Crystal; Symmetry; Method; Cell volume per atom [Å³/atom]
CsMgBi; P4/nmm; PBEsol; 37.4